Formula, Theory, Computed electronic band gap [eV]
zinc-blende germanium carbide, r2SCAN+rVV10, 1.85